* a-SiO2 with 4.1 surface OH sites per nm², band of the antisymmetric C-H stretch of CH2 bonded to two C (one mode per cell) at the reacting site before the step O-H* + O-Ru(EtCp)* → (O)2Ru* + EtCpH (earlier: Ru(EtCp)(dmpd) binds at O-H and loses dmpd as Hdmpd; dmpd = 2,4-dimethylpentadienyl), 1.5 nm² cell: r2SCAN+rVV10 (remark: one small patch, and a learned potential made the glass) mean length of the stretching bonds 1.095 Å, Cartesian force constant between the bond's two atoms (along the bond) 29.1 eV/Å²